Computed values

Formula, System, Functional, Remark, "Intrinsic activation energy of the surface step, from the adsorbed reactant [eV]"
reaction Ru(acac)2(CO)2* → Ru(CH3C(O)CHC(CH2)O)(acac)(CO)2* + H* on Ru(10-15), acac: acetylacetonate, RPBE//rev-vdW-DF2, "the reactant is unbound in this method, so this means little", 0.51
ring cleavage of surface-bound cyclo[CCHCHCHCH] to give the open-chain species CHCHCHCHC* on Mo(321), -, r2SCAN+rVV10//rev-vdW-DF2, "the same calculation in rev-vdW-DF2 missed its lab check; the barrier may be far too high, as the path may not begin at the reactant's lowest pose", 1.11
reaction Pt(MeCp)(CH3)2* → Pt(CH3)2* + (MeCp)* on Si-terminated PtSi(011) (axes b < a < c), -, rev-vdW-DF2, "this method missed its lab check; the barrier may be far too high, as the path may not begin at the reactant's lowest pose", 0.65
CCHCC* fragmentation step giving CHC* + C2* on an Ir(211) slab, -, RPBE//rev-vdW-DF2, -, 0.93
reaction Rh(C2H4)2(Cp)* → Rh(cyclo[CCHCHCHCH])(C2H4)2* + H* on Rh(111) precovered with 10.2 O per nm², 1.57 nm² cell, RPBE//rev-vdW-DF2, "includes a transfer of charge that depends on the cell, and is probably overstated; the reactant is unbound in this method, so this means little", 0.92
*CH₂NH₂ → *CH₂NH + *H on the Al/Rh-terminated RhAl(110) facet, -, rev-vdW-DF2, this method missed its lab check, 0.97
AlH₃Cl(a) → AlH₃(a) + Cl(a) on the Al-terminated (100) face of RuAl, -, optB88-vdW//rev-vdW-DF2, the same calculation in rev-vdW-DF2 missed its lab check, 0.64